First-principles data

r2SCAN shifted to the HSE06 gap predicts that Li3ScNp2Se6 (C2/m) has a refractive index (589 nm, nearly ⊥ ab plane) of 2.60, a refractive index for 589 nm light polarised parallel to the b-axis of 3.29 and a refractive index n at 8° from [100] (λ = 589 nm) of 3.25.